Formula	Space group	System	Theory	Result
Ag2CdSnS4	Pc	-	r2SCAN+rVV10 and r2SCAN	hole polaron mass 1.3 m_e
Ta2NiSe7	#12	negative charge carriers (e⁻)	HSE06 + spin-orbit coupling	Seebeck coefficient at 600 K (doping 1e+19 per cm³) -3 μV/K
orthorhombic FeSe2(010)/orthorhombic Ag2SeO4(011)	-	-	r2SCAN+rVV10 with HSE06 band edges	valence offset (film less substrate) 0.79 eV; conduction offset (film less substrate) 0.31 eV
RhIrAl2	P4/mmm	193Ir Mössbauer spectrum	DFT (r2SCAN)	quadrupole splitting (Ir) 0.45 mm/s; field gradient Vzz (Ir) 2.90 ×10²¹ V/m²; field gradient's asymmetry (Ir) 0.00